Computed values

Q: What does revTPSS give for TiCr₅Ga₂ (P4̄m2)?
A: The density of states within about 0.2 eV of the Fermi level is 0.757 states/eV per atom.